First-principles data

formula; symmetry; method; net spin moment [Bohr magnetons per atom]
Pb4Tl5; #139; DFT-r2SCAN; 0.00
AlVO4; Cmcm; DFT-r2SCAN; 0.00
WO2F; #15; r²SCAN+U; 0.00
MgGaF5; P-1; r²SCAN0; 0.00